{"compound": "oxidative addition reaction Co(CO)3 + HI → CoHI(CO)3 in the gas phase", "method": "PBE0-D3(BJ)//ωB97X-D3(BJ)", "remark": "the same calculation in ωB97M-V missed its lab check on transition metals' reaction enthalpies; the path may end in a higher isomer of the product", "ΔH_rxn at 298 K [kJ/mol]": -96.2}